Within PBE, a Bi-for-Ge substitution (next to 3 Ge and 1 Si) in Si6Ge5Sn (space group P1) (1/10 substitution) is found to have a cell parameter a of 4.055 Å, a b of 7.088 Å, a lattice constant c of 10.67 Å, an average bond length at the dopant site (4 nearest neighbors) of 2.727 Å and an atomic volume change ΔΩ/Ω0 of 3.480 %. A neutral S vacancy (site 6 of 6) in WMoS3Te (space group P3m1) (48-atom cell) was studied in PBE, where its total magnetization of the cell equals 0.000 μ_B and its largest atomic spin magnetic moment equals 0.000 μ_B. Fe substituting for Ga (site 1 of 3) in Ga5AlN6 (space group R3) (10% Fe) was studied in LDA, where its total magnetization of the cell equals 5 μ_B and its largest atomic spin magnetic moment equals 3.608 μ_B. Experiment gives bulk GaAs (sphalerite, F-43m) a band gap of 1.43 eV (at Γ). Within LDA (VWN), the (110) face of cubic GaAs (film thickness 6.0 Å) is found to have a calculated lowest direct bandgap of 0.867 eV.